First-principles data

crystal  space group  system  theory  remark  result
Ca3Bi2Sb  No. 193  (10-10) surface plane, 21.5 Å thick  vdW-DF-cx  doubtful  work function 3.56 eV
MgYPd4Sn2  No. 166  (11-20) surface plane, 4.6 Å thick  r2SCAN+D3(BJ)-ATM  doubtful  electronic DOS in a window of about ±0.2 eV centered on the Fermi energy 0.568 states/eV per atom
FePtPd2Ni12  No. 25  -  r2SCAN meta-GGA  -  electronic DOS in a window of about ±0.4 eV centered on the Fermi energy 1.150 states/eV per atom; spin polarisation of the electronic states near the Fermi level -74.62 %; max. atomic spin moment ms 3.232 μ_B
ZnIn6GeN8  Pm  Cd substituting for In (site 6 of 6), 1 in 12  HSE06 hybrid DFT  doubtful: it includes the strain energy of another functional's geometry  substitution energy 2.74 eV
YCuSi  No. 194  (11-20) surface plane, 10.2 Å thick  HSE06 hybrid DFT  -  calculated bandgap 0.00 eV
Hf6NbC4N3  No. 8  neutral Hf vacancy (site 5 of 6), 42-atom cell, chemical potentials of the pure elements  PET-MAD-S 1.6 (machine-learned potential)  -  formation enthalpy 5.34 eV
Ti3Fe2Cu  No. 123  -  r2SCAN meta-GGA  -  electronic DOS in a window of about ±0.4 eV centered on the Fermi energy 0.640 states/eV per atom
MgSc6Cu5  No. 65  (010) surface plane, 13.8 Å thick  HSE06 hybrid DFT  -  electronic DOS in a window of about ±0.2 eV centered on the Fermi energy 0.573 states/eV per atom
Ga7P6As  No. 146  S at the P position (site 1 of 2), 1 out of 12  r2SCAN meta-GGA  -  lattice parameter a 10.26 Å; lattice parameter c 9.521 Å; doped-site bond distance d_avg, averaged over the 4 nearest neighbours 2.451 Å; volume change per atom 0.393 %
Ca4IrCu  No. 15  (001) surface plane, 5.3 Å thick  optB88-vdW  doubtful  electronic DOS in a window of about ±0.2 eV centered on the Fermi energy 0.672 states/eV per atom
Pd5Sn  No. 67  (110) surface plane, 9.1 Å thick  r2SCAN meta-GGA  -  average nearest-neighbor distance 2.750 Å; geometric slab thickness excluding atomic radii 6.874 Å; shortest interatomic distance 2.703 Å
Ba2AgZn3Sn4  P-4m2  neutral Sn vacancy (site 2 of 3), 30-atom cell, from the pure elements  DFT (PBEsol)  -  formation enthalpy 0.99 eV
MgZn6Ga2  No. 71  (010) surface plane, 11.1 Å thick  r2SCAN meta-GGA  -  work function 4.34 eV
MgTaRuIr  F-43m  -  r2SCAN meta-GGA  -  enthalpy of formation -0.63 eV atom⁻¹
Ca2Cu4Zn3Al  No. 115  neutral Zn vacancy (5-fold site), 30-atom cell, chemical potentials of the pure elements  r2SCAN+D3(BJ)  doubtful  formation enthalpy 1.09 eV
Ti2FePd9  No. 123  Nb at the Ti position, 1 out of 8  DFT (PBEsol)  -  electronic DOS in a window of about ±0.4 eV centered on the Fermi energy 0.606 states/eV per atom; spin polarisation of the electronic states near the Fermi level -30.75 %; total magnetization of the cell 18.02 μ_B; max. atomic spin moment ms 3.436 μ_B
Nb2IrPd  No. 123  -  r2SCAN+rVV10  -  electronic DOS in a window of about ±0.2 eV centered on the Fermi energy 0.745 states/eV per atom; mean Fermi velocity ⟨vF⟩ 5.388 10⁵ m/s
ordered Sn0.25Si0.25Ge0.5  No. 6  neutral Sn-on-Ge antisite defect (next to 3 Ge and 1 Sn), 32-atom cell, chemical potentials of the pure elements  DFT-LDA  doubtful: it includes the strain energy of another functional's geometry  formation enthalpy -0.14 eV
SrCaCu2P2  P-3m1  (11-20) surface, 4.0 Å film  HSE06 hybrid DFT  -  E_vac − E_VBM 3.86 eV
Ta2Rh2In  No. 139  (001) surface plane, 8.4 Å thick  TM  -  calculated bandgap 0.00 eV
Sr2OTe  Cmcm  (100) surface, 10.6 Å film  HISS  -  E_vac − E_VBM 4.12 eV
CoCrP2  P21/m  (010) surface, 7.7 Å film  DFT-LDA  -  calculated bandgap 0.00 eV
In3Si3PTe8  No. 12  long dopant–dopant distance  PBEsol+D3(BJ)  doubtful: it includes the strain energy of another functional's geometry  pair interaction energy E_int (negative values indicate attraction) -0.109 eV
PtCu3  Pm-3m  Mg substituting for Pt, 1 in 8  HSE06 hybrid DFT  -  substitution energy 0.05 eV